Calculated properties

According to transition-state theory on optB88-vdW//r2SCAN+rVV10 (no better than guessing on published processes), the initial uptake of (benzene)(1,3-cyclohexadiene)ruthenium after the inhibitor acetic acid (100 Pa; a full layer wherever it stays) on bare Ru(0001) versus amorphous SiO2 with 4.1 OH per nm² (precursor at 10 Pa) (remark: r2SCAN+rVV10 missed its lab check on sticking probabilities; first steps on ideal surfaces, not a film's selectivity; one patch of a glass that a learned potential made; the slab has a lower form; this approach missed its lab check on selectivity; uptake on Ru(0001) is rough; uptake on SiO2 may be too low) has a log10 of the uptake rate on Ru(0001) over that on SiO2 (150 °C) of -10.5.
At the HSE level, tetragonal YC2 (r2SCAN-relaxed structure) shows a ballistic conductance per area (across the (001) plane) of 0.820 ×10¹⁵ S/m², a ballistic conductance per area (across the (100) plane) of 0.650 ×10¹⁵ S/m², a ballistic conductance per area (across the (110) plane) of 0.601 ×10¹⁵ S/m², a ballistic conductance per area (across the (101) plane) of 0.703 ×10¹⁵ S/m² and a ballistic conductance per area (across the (111) plane) of 0.642 ×10¹⁵ S/m².
At the PBEsol ΔSCF on r2SCAN+rVV10 geometries level, an F atom (in C4F6, which has no bond to the surface; bonded to C; F-C 1.35 Å; one of 4 alike) of reacted octafluorocyclobutane (split into C4F6 (with no bond to the surface) and 2 × F (on Si)) on bare Si(100), with buckled dimers (p(2×2)) (coverage 0.85 per nm²) (remark: not checked against measurements; other products may be lower) shows a core-level F 1s binding-energy shift (relative to F bonded to C in gaseous C4F8) of -1.66 eV.
At the PBEsol + Boltzmann transport with a constant mean free path level, Pd5As (space group C2/m) (r2SCAN structure, axes a < b < c) (remark: the same calculation in r2SCAN missed its lab check) shows an apparent carrier density from the size of the mean Hall coefficient at 295 K of 7.37 ×10²² cm⁻³ and a Hall mobility at 295 K per nm of mean free path of 0.537 cm²/(V s).
According to RPBE, atomic O adsorbed on Ir(111), with a quarter layer of O in fcc hollows (2×2) (surface coverage 0.98 /nm²) has a shortest bond from adsorbate O to surface Ir of 2.04 Å.
According to r²SCAN, an Al_{Si} center in α-quartz SiO2 has a unpaired electrons (charge 0) of 1 and a unpaired electrons (charge -1) of 0.0.
According to B2GP-PLYP-D3(BJ)//ωB97X-D3(BJ), the gas-phase dissociation EtNH2 → CH2NH2 + CH3 (parent molecule: ethylamine) (remark: not checked against measurements) has a bond dissociation energy at 0 K of 3.37 eV.
At the r2SCAN+rVV10 level, Al-doped monoclinic HfO2 (P21/c) with Al on 12.5% of cation sites and charge-compensating vacancies on 3.12% of O sites (on a (001) polar-phase template at 0% epitaxial strain, in its own energetically favored orientation, one Hf28Al4O62 quasirandom configuration) shows a mean Bader charge of Al of 2.60 e, a mean Bader charge of Hf of 2.71 e and a mean Bader charge of O of -1.39 e.
According to ωB97M-V//ωB97X-D3(BJ), the gas-phase dissociation SbO2(OH)⁺ → SbO(OH)⁺ + O (remark: not checked against measurements; unsure, as CCSD(T) disagrees) has a dissociation energy at 0 K of 0.90 eV.
At the r2SCAN + one-dimensional multiphonon theory with HSE06 coupling level, the (H_{i} + P_{Si}) complex in β-Si3N4 (space group P6_3/m, #176) (overall spin moment 0 μB when the defect charge is 0, 1 μB when it is -1) (remark: it has rearranged away from the named sites; one charge is never the lowest (negative U); other routes probably dominate; such values missed their lab check badly, and real capture can be far faster) shows a direct multiphonon capture cross-section at 300 K (hole capture at charge -1) of 6e-21 cm².
According to DD-PBE0 on r2SCAN+rVV10 geometries, anatase TiO2 with 1 Zr for Ti in 16 formula units (stress-free, space group P-4m2) (remark: not checked against measurements) has a theoretical band gap of 3.54 eV.
At the transition-state theory on rev-vdW-DF2//r2SCAN+rVV10 level, the reaction Mo(CO)6 → Mo(CO)5* + CO at a full inhibitor layer of acetylacetone (enol) (bound by Hacac + OH* → C5H7O2* + H2O; 3.6 per nm²) on a-Al2O3 (7.2 OH/nm²) (1.11 nm² supercell, gas pressure 10 Pa) (remark: not checked against measurements; a surface atom is drawn up, over an unknown barrier; an unconfirmed saddle; one patch of a glass that a learned potential made; the slab has a lower form; with estimated vibrations) shows a log10 of the rate constant of the reaction from the adsorbed state in s⁻¹ (250 °C) of -5.8.
According to HSE, N occupying the oxygen site in amorphous 1:1:4 In-Ga-Zn oxide (on O site, pre-defect bond distances to Ga/Zn/Zn = 1.82/1.89/1.92 Å) (remark: a learned potential made the glass; not checked against measurements, and a related check on crystals missed; a single hole may be bound too weakly; one site in one model) has a transition level below conduction band (+1/0) of 1.73 eV, a transition level below conduction band (0/-1) of -0.12 eV, a transition level above valence band (+1/0) of 0.69 eV and a transition level above valence band (0/-1) of 2.54 eV.
According to DD-r2SCAN, Sr on Hf's site in monoclinic HfO2 (space group P21/c) (net spin 1 μB at charge +1 and 0 μB at charge 0, in a metastable form at charge 0) (remark: such barriers missed their lab check, and real ones can be far lower) has a classical capture barrier from the configuration-coordinate curves (electron capture at charge +1) of 2.48 eV.
According to PBE0-D3(BJ)//ωB97X-D3(BJ), the dissociation of InF2I into InF2 and I in the gas phase (remark: not checked against measurements) has a bond dissociation energy at 0 K of 2.57 eV.
According to r2SCAN+rVV10 on rescaled rev-vdW-DF2 geometries, Si-terminated IrSi(011) with one Ir atom 3.5 Å below the surface replaced by S (cell edges b₀ < a₀ < c₀) (remark: the same calculation in rev-vdW-DF2 missed its lab check on pure metals; a whole plane shifted sideways, so it may depend on the slab's size) has a substitution energy (S taken from gaseous H2S minus H2, Ir returned to solid Ir) of 2.32 eV.